Computed values

Crystal, System, Method, Remark, "log10 of the surface reaction rate constant in s⁻¹, starting from the adsorbed state, at 100 °C", "log10 of the surface reaction rate constant in s⁻¹, starting from the adsorbed state, at 200 °C", "log10 of the surface reaction rate constant in s⁻¹, starting from the adsorbed state, at 300 °C", "log10 of the surface reaction rate constant in s⁻¹, starting from the adsorbed state, at 400 °C"
α-cristobalite SiO2(101) terminated by 4.9 non-geminal single silanol groups per nm², "reaction O-Fe(iPr-amd)* + H2O + H2O → O-Fe(OH)* + HiPr-amd + H2O (co-reactant's ligand exchange; following O-H* + Fe(iPr-amd)2 → O-Fe(iPr-amd)* + HiPr-amd; the grafted Fe is bonded to one O and one OH of the surface; iPr-amd = N,N'-diisopropylacetamidinato), 1.63 nm² supercell", transition-state theory on r²SCAN+rVV10, this method missed its lab check on barriers; the products lie above the transition state, 10.7, 10.9, 11.1, 11.2